With DD-RSH-CAM, we obtain for a substitutional Ga impurity at the C site in 4H-SiC (site 2b, first coordination shell 4 × Si, average site–Si distance 1.88 Å) a distance from the Ga atom to its nearest neighbour, Si (charge +3) of 2.27 Å, a displacement of the Ga atom from the lattice site (charge +3) of 0.08 Å, a distance from the Ga atom to its nearest neighbour, Si (charge +2) of 2.26 Å, a displacement of the Ga atom from the lattice site (charge +2) of 0.01 Å, a distance from the Ga atom to its nearest neighbour, Si (charge +1) of 2.18 Å and a displacement of the Ga atom from the lattice site (charge +1) of 0.07 Å.